Calculated properties

crystal, space group, experiment, method, result
Cs2AgErCl6, Fm-3m, -, r2SCAN+rVV10, mean Bader charge (Cs) 0.88 e; mean Bader charge (Ag) 0.65 e; mean Bader charge (Er) 2.10 e; mean Bader charge (Cl) -0.75 e
PuLiCl6, P-31m, -, hybrid DFT (HSE06), calculated least direct gap 2.15 eV
beryllium sulfide, P6_3mc, BeS (F-43m): band gap = 5.5 eV, hybrid DFT (HSE06), calculated band gap 4.15 eV
AgCuZr6, I4/mmm, -, DFT (r2SCAN), reflectance (450 nm) 54 %; reflectance (550 nm) 61 %; reflectance (633 nm) 66 %; reflectance (650 nm) 66 %
AlMgCa2, P4/mmm, -, DFT (r2SCAN), absorption of a small sphere in water (400 to 700 nm) 27 μm²/μm³; absorption of a small sphere in water (700 to 1350 nm) 6.9 μm²/μm³
Al2Ga2AgY, P-3m1, -, DFT (r2SCAN), absorption of a small sphere in water (400 to 700 nm) 11 μm²/μm³; absorption of a small sphere in water (700 to 1350 nm) 3.9 μm²/μm³
Na2SrBiH, P4/mmm, -, r2SCAN+SOC, r2SCAN gap with the coupling 0.00 eV
Sr3Zn4Sn2, C2/m, -, DFT (r2SCAN), absorption of a small sphere in water (400 to 700 nm) 26 μm²/μm³; absorption of a small sphere in water (700 to 1350 nm) 4.6 μm²/μm³
Cu4Pd15Rh, P4/mmm, -, DFT (r2SCAN), site moments (Rh) 1.22 μB
RhCoSr3O6, C2/c, -, r2SCAN+U, electron mass (at 7° from [10−1]) 18 m_e; electron mass (at 12° from [101]) 29 m_e
Al3NdSrO7, Cmm2, -, DFT (r2SCAN), energy of formation -3.42 eV per atom
IrNi2Cr, P4/mmm, -, DFT (r2SCAN), states at Fermi level with spin-orbit coupling 0.99 per eV per atom; cohesive energy with spin-orbit coupling 4.83 eV/atom